Simulation summary

Compound; Case; Method; Result
AlH2(Me-amd) adsorbed on Al/Cu-terminated η2-CuAl(001) (axes b < c < a); Me-amd: N,N'-dimethylacetamidinate; rev-vdW-DF2; "ΔZPVE on adsorption 0.05 eV; net QTAIM charge on the adsorbate -1.49 e; Δφ on adsorption at 1.23 nm² per adsorbate -0.39 eV; largest harmonic frequency of the adsorbed species 3009 cm⁻¹"
CH4 on the Al/Ru-terminated (110) surface of RuAl; -; rev-vdW-DF2; "ΔZPVE on adsorption 0.01 eV; net QTAIM charge on the adsorbate -0.01 e; Δφ on adsorption at 1.01 nm² per adsorbate -0.26 eV; largest harmonic frequency of the adsorbed species 3072 cm⁻¹"